DFT results

formula & space group & functional & hole mass (harmonic mean over directions) [m_e] \\
\hline
Zn2SeTe & P3m1 & GLLB-SC & 0.242 \\